Simulation summary

Compound & System & Method & Remark & Result \\
\hline
fluorine substituting for oxygen in amorphous indium gallium zinc oxide (In:Ga:Zn = 4:2:3) & original site bonds O–Ga 1.80 Å, O–Zn 1.89 Å, O–In 2.14 Å, E$_F$ = E$_{CBM}$, chemical potentials from ½F$_2$ and ½O$_2$ & DFT (r2SCAN) & a learned potential made the glass; not checked against measurements; one site in one model; the ion has left its site, so it's more like an interstitial near a neutral vacancy & ΔE$_f$ (charge -1) 0.75 eV \\
S-for-Al substitution at the CSL interface of NiAl(110) and 3C-SiC(111) (Si-terminated) & substitution at the most open Al site, coverage one solute per 1.16 nm², 10 and 14 surface cells matched, relative rotation 10.9°, SiC strained 1.4% and -0.6% & DFT (r2SCAN) & not checked against measurements; an idealized interface, with no sites tried inside the SiC & solute binding energy relative to a substitutional site in bulk NiAl, negative if bound -1.96 eV \\
conversion of surface-bound cyclo[C(C(CH$_2$)$_2$)CH(O)CHC(CH$_2$)CHCH] to cyclo[C(C(CH$_2$)$_2$)CH(O)CHC(CH)CHCH] by O adatoms, with OH* as co-product, on Ru(0001) & - & optB88-vdW//rev-vdW-DF2 & the same calculation in rev-vdW-DF2 missed its lab check & activation energy relative to the separately adsorbed reactants 2.04 eV \\
near-interfacial V_O in an amorphous Al$_2$O$_3$/InGaZnO$_4$ bilayer, both layers amorphous & 2.0 Å into the amorphous Al2O3 from interface 2, total charge +2, reaction: H in the O vacancy + H on a nearby anion → the vacancy + H2 & HSE06 + transition-state theory with a kT/h prefactor & one path at one site in one model; may include a change elsewhere in the stack; not checked against measurements & common logarithm of the zero-point-corrected back-reaction rate in s⁻¹ at 125 °C 2.8; common logarithm of the zero-point-corrected back-reaction rate in s⁻¹ at 400 °C 7.2 \\
silicon-I & interstitial Cu (Cu$_{\mathrm{i}}$) & r2SCAN with HSE06 band edges & a lower state may be missing & most positive stable charge state 1 e; lowest stable charge state 0.00 e \\
zinc-blende indium arsenide & O substituting for As (O$_{\mathrm{As}}$) & r2SCAN+rVV10 & - & net atomic charge of O from Bader analysis, defect charge state +1 -1.24 e \\
metathesis reaction IrCl3 + AlH3 → IrHCl2 + AlH2Cl in the gas phase & - & ωB97X-D3(BJ) & - & S(products) − S(reactants) at 298 K and 1 bar 12.8 J/(mol K); zero-point energy correction to the reaction enthalpy 4.4 kJ mol⁻¹ \\
4H-silicon carbide & B substituting for C (B$_{\mathrm{C}}$), 4H polytype, charge +1, spin 1, on the quasi-cubic site of C, about Cs symmetry, nucleus: C with 4 Si at 1.88 to 1.90 Å, 3.09 Å from the atom with the most spin, mean of 4 alike & DD-PBE0 on HSE06 geometries & the ground state is unsure & ¹³C isotropic hyperfine parameter a$_{iso}$ 4.23 MHz; b(¹³C) (where A∥ = a + 2b) 3.38 MHz; net unpaired spin inside the atomic Voronoi polyhedron 0.073 electrons \\
SiOCH, modeled as methylated amorphous SiO$_2$ with 2.8 Si-CH$_3$ and 1.4 OH per nm² & reaction OH* + PhPO3H2 → C6H6O3P* + H2O (PhPO3H2 = phenylphosphonic acid), 1.45 nm² surface unit cell & r2SCAN+rVV10 & one patch of a glass that a learned potential made; the slab may have a lower form & TS imaginary frequency (lower bound) 793 1/cm; ΔZPE‡ relative to the separated reactants -0.05 eV \\
bare InP(110) & Mo atom (in ClMoO2; bonded to 2 O and Cl, and to P of the surface) of the adsorbed product of the step MoO2Cl2 → MoO2Cl* + Cl*, coverage 0.68 per nm² & r2SCAN on r2SCAN+rVV10 geometries & the product may have lower forms; less sure, as electrons probably drifted into a level that the hole pulls down & Bader charge on Mo in the core-hole state, including the charge of the hole 1.72 e; increase in the adsorbate's Bader electron population with the core hole (an overestimate of the charge transfer) 0.95 \\
Ti(OMe)4 adsorbed on Ir(111), with a quarter layer of O in fcc hollows (2×2) & molecularly adsorbed at 0.98 per nm² & r2SCAN+rVV10 & not checked against measurements; counts from the monomer, though the vapour can be largely dimers; a bond of the surface opens & adsorption energy (negative if bound) -2.73 eV \\
monoclinic hafnium oxide & C substituting for O (C$_{\mathrm{O}}$), charge +1, spin 1/2, on the O site with 3 Hf at a mean 2.08 Å, about C1 symmetry, nucleus: Hf with 7 O at 2.05 to 2.24 Å, 3.03 Å from the atom with the most spin & r2SCAN on HSE06 geometries & - & net unpaired spin inside the atomic Voronoi polyhedron 0.009 electrons \\
a free-standing (111) film of 8 cation layers cut from monoclinic (P21/c) Hf0.5Zr0.5O2 & Hf and Zr in alternate planes, with 4 × (O replaced by 2 F) on each face per 49 Å² cell & one-shot HSE06 on r2SCAN+rVV10 orbitals and geometries & not checked against measurements; the k-mesh can miss a band edge & ionisation energy I measured to the upper of the slab's two vacuum levels 10.64 eV; ionization potential (IP) at the face with the lower vacuum level 10.61 eV; χ (face with higher E$_{vac}$) 5.12 eV; depth of the conduction band minimum below the lower of the two surface vacuum levels 5.09 eV; computed bandgap energy (counting any surface states) 5.52 eV \\
am-InGaZnO$_4$ & O atom (neighbours Ga at 1.90 Å (which has 4 O), In at 2.13 Å (5 O), In at 2.14 Å (5 O); 2.67 Å from the defect) at an O vacancy (charge 0; the missing O was bonded to 1 In, 1 Ga and 1 Zn; nearest metals In at 1.8 Å, Zn at 1.9 Å, Ga at 2.3 Å, In at 2.9 Å and In at 3.5 Å) & r2SCAN with half a core hole & such values missed their lab check; a learned potential made the glass & O K-edge absorption onset shift relative to the same atom without the defect 0.20 eV; ΔE$_{centroid}$ (O K-edge XAS, relative to the same atom without the defect) -0.18 eV \\
cubic indium oxide & Ga substituting for In (Ga$_{\mathrm{In}}$), +2 charge state, on the S$_6$ indium site & DFT-PBEsol & rough, as an atom is too loosely held to be harmonic & Ga–O stretching force constant for the 2 nearest O neighbors 9.2 eV/Å²; k$_{stretch}$(Ga–O) for the 3rd nearest O 10.5 eV/Å²; Ga–O stretching force constant for the 4th nearest O atom 0.8 eV/Å²; Ga–O stretching force constant for the 5th nearest O atom 0.2 eV/Å²; Ga–O stretching force constant for the 6th nearest O atom 0.8 eV/Å² \\
the gas-phase dissociative ionization e⁻ + Sn(O2CH) → Sn + O2CH⁺ (rearranged) + 2 e⁻ & - & r2SCAN-D4//ωB97X-D3(BJ) & not checked against measurements; an atom's spin-orbit lowering may be too small & thermodynamic threshold (T = 0 K) 11.75 eV \\
surface decomposition of Ti(C$_2$H$_5$)(CH$_3$)Cl$_2$* to Ti(C$_2$H$_4$)(CH$_3$)Cl$_2$* + H* on the Al termination of Al$_3$Ti(110) & - & optB88-vdW//rev-vdW-DF2 & this method puts whole depositions too far uphill & reaction energy relative to isolated adsorbed species, without coadsorbate interactions 0.35 eV \\
amorphous In-Ga-Zn oxide (In:Ga:Zn = 2:2:1) & 98 O atoms, defect-free, quenched sample 6 & DFT (r2SCAN) & not checked against measurements; a learned potential made the glass & initial-state contribution to the oxygen 1s binding-energy shift, averaged over the 6 sites bonded to 3 indium and 1 zinc atoms and referenced to the average of all oxygen sites -0.01 eV; initial-state contribution to the oxygen 1s binding-energy shift, averaged over the 13 sites bonded to 1 indium and 2 gallium atoms and referenced to the average of all oxygen sites 0.14 eV; average initial-state O 1s binding energy shift of the 7 atoms coordinated by 1 In, 2 Ga and 1 Zn relative to the overall O average 0.13 eV; average initial-state O 1s binding energy shift of the 11 atoms coordinated by 1 In, 1 Ga and 1 Zn relative to the overall O average -0.06 eV; average initial-state O 1s binding energy shift of the 7 atoms coordinated by 1 In, 1 Ga and 2 Zn relative to the overall O average 0.02 eV \\
atomic H adsorbed on W(110), with half a layer of O in threefold hollows (2×1) & coverage of 0.88 nm⁻² & rev-vdW-DF2 & not checked against measurements & adsorption energy (negative if bound) -2.88 eV; energy of adsorption from half an isolated H$_2$ molecule -0.45 eV \\
an O vacancy near the interface of monoclinic HfO2(001) on amorphous SiO2 & 0.7 Å into the monoclinic HfO2 from interface 1, total charge +2, reaction: H in the O vacancy + H on a nearby anion → the vacancy + H2 & r2SCAN + harmonic transition-state theory & one path at one site in one model; only H's modes are counted; no tunnelling; not checked against measurements & factor by which the forward reaction is faster with hydrogen than with deuterium at 125 °C 2.9; factor by which the forward reaction is faster with hydrogen than with deuterium at 400 °C 2.1; kinetic isotope effect on the reverse rate constant, k$_H$/k$_D$, at 125 °C 2.3; kinetic isotope effect on the reverse rate constant, k$_H$/k$_D$, at 400 °C 2.0 \\
Rh(111)/Si-terminated 3C-SiC(111) coincidence interface containing B & A = 0.75 nm² per solute, coincidence lattice of 4:3 surface meshes, azimuthal rotation 30°, SiC strained by 0.7% and 0.7% & DFT (r2SCAN) & this method missed its lab check; an idealized interface, with no sites tried inside the SiC; a lower, rearranged form isn't counted; the conductor would break within itself first & change in ideal work of separation per segregant atom, Rice-Wang thermodynamic model, segregant on the Rh fracture surface (negative if embrittling) -0.02 eV; change in work of separation per unit area (solute on the Rh fracture surface) 0.00 J/m2 \\
(10$\bar{1}$4) surface of NiCl$_2$ & reaction Ni* + NMe3(g) → Ni(NMe3)* at a top Ni atom (originally bonded to 5 Cl), surface unit cell of 1.44 nm² & rev-vdW-DF2//r2SCAN+rVV10 & not checked against measurements & reaction energy for uptake of the ligand -1.16 eV \\
bare germanium (001) wafer surface, 2×1 reconstructed & reaction Sb (adatom) + Ge (top layer) → Sb (top layer) + Ge (adatom) (incorporation of an adatom), surface cell area 2.56 nm² & RPBE//r2SCAN+rVV10 & not checked against measurements & ΔE of incorporation (negative = energetically favorable) -0.31 eV \\
a-In–Ga–Zn–O with cation ratio In:Ga:Zn = 3:1:1 & Ga atom (bonded to 5 O; 3.97 Å from the defect) at interstitial H (charge -1; as H on metal; nearest metals In at 1.8 Å, In at 2.2 Å, Ga at 2.9 Å, In at 3.0 Å and Zn at 3.7 Å) & DFT (r2SCAN) & such values missed their lab check; a learned potential made the glass; usually not the lowest form at this charge; includes a lasting rearrangement of the glass & gallium-71 quadrupolar coupling C_Q 15.7 MHz; electric field gradient asymmetry parameter 0.54 \\